DFT results

With r2SCAN+U+rVV10, we obtain for In2VBr4 (space group Pbam) a mean In Bader volume of 32.0 Å3, a mean V Bader volume of 12.4 Å3 and a mean Br Bader volume of 32.7 Å3.

With r2SCAN meta-GGA, we obtain for monoclinic Sr3CuGa3 (space group C2/m) a mean Sr Bader volume of 22.1 Å3, a mean Cu Bader volume of 22.6 Å3 and a mean Ga Bader volume of 33.8 Å3.

With r2SCAN meta-GGA, we obtain for orthorhombic Ba2Pd5As4 (space group Fmmm) a mean Ba Bader volume of 27.1 Å3, a mean Pd Bader volume of 20.2 Å3 and a mean As Bader volume of 20.8 Å3.

Calculations on monoclinic KNa2ZrF8 (space group P2/m) with r2SCAN meta-GGA yield a mean K Bader volume of 19.2 Å3, a mean Na Bader volume of 8.7 Å3, a mean Zr Bader volume of 9.8 Å3 and a mean F Bader volume of 16.7 Å3.

Calculations on trigonal Hf(HPO3)2 (space group P-3m1) with r2SCAN+rVV10 yield a mean Hf Bader volume of 9.8 Å3, a mean H Bader volume of 9.2 Å3, a mean P Bader volume of 3.5 Å3 and a mean O Bader volume of 16.5 Å3.

Calculations on monoclinic C14H10Br2CoN2S2 (space group P2/c) with r2SCAN+rVV10 yield a mean N Bader volume of 13.5 Å3, a mean H Bader volume of 6.0 Å3, a mean Co Bader volume of 12.7 Å3, a mean C Bader volume of 10.5 Å3, a mean S Bader volume of 24.7 Å3 and a mean Br Bader volume of 39.5 Å3.

With r2SCAN meta-GGA, we obtain for monoclinic Na2MgRh2O6 (space group C2/m) a mean Na Bader volume of 8.0 Å3, a mean Mg Bader volume of 4.5 Å3, a mean Rh Bader volume of 11.1 Å3 and a mean O Bader volume of 13.9 Å3.

With r2SCAN meta-GGA, we obtain for trigonal Ti3Nb2Ga (space group P-3m1) a mean Ti Bader volume of 12.3 Å3, a mean Nb Bader volume of 21.9 Å3 and a mean Ga Bader volume of 20.9 Å3.

Calculations on Cu4W3MoO16 (space group P1) with r2SCAN+U yield a mean Cu Bader volume of 9.2 Å3, a mean W Bader volume of 8.9 Å3, a mean Mo Bader volume of 8.8 Å3 and a mean O Bader volume of 12.2 Å3.

Calculations on hexagonal Nb2Fe3Al (space group P63/mmc) with r2SCAN meta-GGA yield a mean Nb Bader volume of 15.4 Å3, a mean Fe Bader volume of 14.8 Å3 and a mean Al Bader volume of 8.1 Å3.

Calculations on tetragonal V4Mo3Sn (space group P4/mmm) with r2SCAN meta-GGA yield a mean V Bader volume of 11.1 Å3, a mean Mo Bader volume of 18.3 Å3 and a mean Sn Bader volume of 20.6 Å3.

Calculations on orthorhombic ZrGeTeSe3 (space group Cmc21) with r2SCAN+rVV10 yield a mean Zr Bader volume of 13.6 Å3, a mean Ge Bader volume of 17.9 Å3, a mean Te Bader volume of 33.0 Å3 and a mean Se Bader volume of 30.1 Å3.

Calculations on gamma-brass Ni2Zn11 with r2SCAN meta-GGA yield a mean Ni Bader volume of 12.8 Å3 and a mean Zn Bader volume of 13.2 Å3.

With r2SCAN meta-GGA, we obtain for tetragonal Ti3Ru2Pd (space group P4/mmm) a mean Ti Bader volume of 9.5 Å3, a mean Ru Bader volume of 20.0 Å3 and a mean Pd Bader volume of 20.3 Å3.

With r2SCAN meta-GGA, we obtain for CaPtIn (space group Pnma) a mean Ca Bader volume of 13.9 Å3, a mean Pt Bader volume of 31.1 Å3 and a mean In Bader volume of 22.2 Å3.

Calculations on monoclinic Tl5AsSe (space group P21/m) with r2SCAN+rVV10 yield a mean Tl Bader volume of 31.1 Å3, a mean As Bader volume of 27.4 Å3 and a mean Se Bader volume of 30.4 Å3.

With r2SCAN meta-GGA, we obtain for tetragonal Ru2FeAl (space group P4/mmm) a mean Ru Bader volume of 18.6 Å3, a mean Fe Bader volume of 10.1 Å3 and a mean Al Bader volume of 4.8 Å3.

With r2SCAN meta-GGA, we obtain for monoclinic Ni3Cu2Zn4 (space group C2/m) a mean Ni Bader volume of 12.1 Å3, a mean Cu Bader volume of 11.8 Å3 and a mean Zn Bader volume of 11.5 Å3.

With r2SCAN meta-GGA, we obtain for tetragonal ordered Hf2.5Ti0.5Ru2 (space group P4/mmm) a mean Hf Bader volume of 14.6 Å3, a mean Ti Bader volume of 15.8 Å3 and a mean Ru Bader volume of 21.4 Å3.

With r2SCAN meta-GGA, we obtain for cubic Co2NbIn (space group Fm-3m) a mean Co Bader volume of 13.8 Å3, a mean Nb Bader volume of 14.2 Å3 and a mean In Bader volume of 16.0 Å3.

With r2SCAN meta-GGA, we obtain for monoclinic Cu5Au2Zn5 (space group C2/m) a mean Cu Bader volume of 12.4 Å3, a mean Au Bader volume of 19.6 Å3 and a mean Zn Bader volume of 12.0 Å3.

With r2SCAN+U, we obtain for orthorhombic Mg4Mo3O12 (space group Pnma) a mean Mg Bader volume of 4.7 Å3, a mean Mo Bader volume of 10.9 Å3 and a mean O Bader volume of 15.1 Å3.

Calculations on monoclinic ZnSn2Br6 (space group C2/c) with r2SCAN+rVV10 yield a mean Zn Bader volume of 14.1 Å3, a mean Sn Bader volume of 24.8 Å3 and a mean Br Bader volume of 38.4 Å3.

With r2SCAN+rVV10, we obtain for rhombohedral Hg2GeS (space group R3m) a mean Hg Bader volume of 29.2 Å3, a mean Ge Bader volume of 19.2 Å3 and a mean S Bader volume of 23.9 Å3.

With r2SCAN meta-GGA, we obtain for orthorhombic ZrGa6Al (space group Cmmm) a mean Zr Bader volume of 15.4 Å3, a mean Ga Bader volume of 18.6 Å3 and a mean Al Bader volume of 13.7 Å3.

Calculations on monoclinic AgC12N2H8Cl (space group C2) with r2SCAN+rVV10 yield a mean Ag Bader volume of 22.1 Å3, a mean C Bader volume of 9.9 Å3, a mean N Bader volume of 13.2 Å3, a mean H Bader volume of 6.3 Å3 and a mean Cl Bader volume of 31.6 Å3.

Calculations on triclinic C12H12CuN10O6 (space group P-1) with r2SCAN+rVV10 yield a mean Cu Bader volume of 9.9 Å3, a mean C Bader volume of 9.7 Å3, a mean O Bader volume of 15.0 Å3, a mean N Bader volume of 11.2 Å3 and a mean H Bader volume of 5.7 Å3.

With r2SCAN meta-GGA, we obtain for rhombohedral Y3O3Se (space group R-3) a mean Y Bader volume of 15.2 Å3, a mean O Bader volume of 15.0 Å3 and a mean Se Bader volume of 31.4 Å3.

Calculations on trigonal NaAgZrCl6 (space group P-31c) with r2SCAN+rVV10 yield a mean Na Bader volume of 9.3 Å3, a mean Ag Bader volume of 19.4 Å3, a mean Zr Bader volume of 11.6 Å3 and a mean Cl Bader volume of 31.0 Å3.

With r2SCAN+rVV10, we obtain for Cs6TeI2Br2 (space group C2/m) a mean Cs Bader volume of 42.3 Å3, a mean Te Bader volume of 69.3 Å3, a mean I Bader volume of 64.3 Å3 and a mean Br Bader volume of 49.0 Å3.

Calculations on orthorhombic W5Mo (space group Cmmm) with r2SCAN meta-GGA yield a mean W Bader volume of 16.1 Å3 and a mean Mo Bader volume of 14.8 Å3.

With r2SCAN meta-GGA, we obtain for HfPd5Zn4 (space group P4/mmm) a mean Hf Bader volume of 13.9 Å3, a mean Pd Bader volume of 17.6 Å3 and a mean Zn Bader volume of 11.3 Å3.